First-principles data

Within r2SCAN+rVV10, Ga3I2Br (Cm) is found to have a net magnetic moment μ of 0.00 Bohr magnetons per atom.